{"formula": "Ge6SiC", "sg": "P3m1", "case": "(11-20) face, film 7.6 angstroms in thickness", "xc": "LDA", "density of states within about 0.2 eV of the Fermi level [states/eV per atom]": 0.172}
{"formula": "La2Ni2In", "sg": "P4/mbm", "xc": "GGA-PBE", "density of states within about 0.2 eV of the Fermi level [states/eV per atom]": 0.657}
{"formula": "ordered Zr0.2Ti0.8N", "sg": "I4/m", "case": "(001) face, film 8.7 angstroms in thickness", "xc": "LDA (VWN)", "density of states within about 0.2 eV of the Fermi level [states/eV per atom]": 0.471}
{"formula": "ZrN", "sg": "P63/mmc", "case": "(10-10) face, film 11.0 angstroms in thickness", "xc": "WC", "remark": "doubtful", "density of states within about 0.2 eV of the Fermi level [states/eV per atom]": 0.351}